Calculated properties

Task: estimate the SevenNet-0 (machine-learned potential) result for a Ru atom occupying a Fe lattice site (Ru_{Fe}) in FePt6Cu [P4/mmm] (1 in 4).
Answer: ΔE_sub 1.0 eV

Task: estimate the PET-OMat-S (machine-learned potential) result for a Re atom occupying a Mo lattice site (Re_{Mo}) in TaVMoRu [P4mm] (1 in 8).
Answer: ΔE_sub -0.4 eV

Task: estimate the DFT-r2SCAN result for Hg substituting for Al (next to 5 Al, 4 Co and 1 Sc) in ScCo4Al8 [Immm] (1 in 16).
Answer: ΔE_sub 1.5 eV

Task: estimate the DFT-HSE06 result for a Pd atom occupying a Ga lattice site (Pd_{Ga}) in corundum-type gallium(III) oxide (1 in 16).
Answer: ΔE_sub 4.8 eV

Q: What does SCAN+rVV10 give for a Be atom occupying a Si lattice site (Be_{Si}) (12-fold site) in titanium disilicide (TiSi2) [C2/c] (1 in 20) (remark: doubtful: it includes the strain energy of another functional's geometry)?
A: The ΔE_sub is -0.1 eV.

Q: What does DFT-PBEsol give for an In atom occupying a Ta lattice site (In_{Ta}) in cubic tantalum monocarbide (1 in 27)?
A: The ΔE_sub is 5.1 eV.

Task: estimate the PET-OMat-S (machine-learned potential) result for a Re atom occupying a Ti lattice site (Re_{Ti}) in L12 TiRh3 (1 in 8).
Answer: ΔE_sub 1.8 eV

Q: What does DFT-HSE06 give for a Mg atom occupying a Zn lattice site (Mg_{Zn}) in LaZnIn [P63mc] (1 in 8)?
A: The ΔE_sub is 0.4 eV.

Q: What does PET-OMat-S (machine-learned potential) give for a Bi atom occupying a Pt lattice site (Bi_{Pt}) in TiPtTe4 [P-3m1] (1 in 4) (remark: doubtful: it includes the strain energy of another functional's geometry)?
A: The ΔE_sub is 2.0 eV.

Task: estimate the r2SCAN+rVV10 result for Na substituting for Rb (8-fold site) in Rb3MgH5 [I4/mcm] (1 in 12) (remark: doubtful: it includes the strain energy of another functional's geometry).
Answer: ΔE_sub 0.4 eV

Task: estimate the r2SCAN+D3(BJ) result for an I atom occupying a Te lattice site (I_{Te}) (site 2 of 3) in ordered W0.25Mo0.75Se1.25Te0.75 [Pm] (1 in 6).
Answer: ΔE_sub 1.0 eV

Task: estimate the BEEF-vdW result for a Mg atom occupying a Ba lattice site (Mg_{Ba}) (20-fold site) in beta-K2SO4-type barium orthosilicate (1 in 8).
Answer: ΔE_sub 2.2 eV

Q: What does DFT-PBEsol give for Sb substituting for Se (next to 2 Bi, 1 La and 3 Li) in Li2LaBiSe4 [P2/m] (1 in 16)?
A: The ΔE_sub is 2.2 eV.

Task: estimate the r2SCAN+rVV10 result for a Cd atom occupying a Mn lattice site (Cd_{Mn}) in Ca2MnSbO6 [P21/m] (1 in 4) (remark: not the ground state; doubtful: it includes the strain energy of another functional's geometry).
Answer: ΔE_sub 2.8 eV

Q: What does DFT-r2SCAN give for a Cu atom occupying an Ag lattice site (Cu_{Ag}) in SrAgO2 [P4/mmm] (1 in 8)?
A: The ΔE_sub is -1.0 eV.

Task: estimate the LAK result for a Ba atom occupying a Mg lattice site (Ba_{Mg}) in MgRh2 [Fd-3m] (1 in 8) (remark: doubtful: it includes the strain energy of another functional's geometry).
Answer: ΔE_sub 1.0 eV

Task: estimate the DFT-HSE06 result for a Ta atom occupying a Zn lattice site (Ta_{Zn}) in IGZO (InGaZnO4) [R3m] (1 in 4) (remark: doubtful).
Answer: ΔE_sub 1.8 eV

Task: estimate the DFT-r2SCAN result for a Mg atom occupying a Sc lattice site (Mg_{Sc}) in ScGaAlN3 [Cmc21] (1 in 4).
Answer: ΔE_sub 3.6 eV

Q: What does DFT-PBEsol give for a vanadium atom occupying a Mn lattice site (site 1 of 2) in YScMn2CSi2 [Cm] (1 in 8)?
A: The ΔE_sub is 0.2 eV.

Task: estimate the DFT-PBEsol result for In substituting for Pd in PdAl5 [I4/mcm] (1 in 8) (remark: doubtful).
Answer: ΔE_sub 3.7 eV

Task: estimate the DFT-PBEsol result for an In atom occupying a Cd lattice site (In_{Cd}) (site 2 of 3) in ordered Cd0.6Zn0.4S [Cm] (1 in 9).
Answer: ΔE_sub 0.9 eV

Task: estimate the DFT-HSE06 result for a Ge atom occupying an In lattice site (Ge_{In}) in Ti2Pd2InSb [Fdd2] (1 in 4) (remark: doubtful: it includes the strain energy of another functional's geometry).
Answer: ΔE_sub -0.1 eV

Task: estimate the optB88-vdW result for a Br atom occupying a C lattice site (Br_{C}) in rock-salt hafnium monocarbide [Fm-3m] (1 in 16) (remark: doubtful: it includes the strain energy of another functional's geometry).
Answer: ΔE_sub 3.1 eV

Task: estimate the AM05 result for a Fe atom occupying a Mn lattice site (Fe_{Mn}) in MnNi3 [P63/mmc] (1 in 6) (remark: doubtful: it includes the strain energy of another functional's geometry).
Answer: ΔE_sub -0.3 eV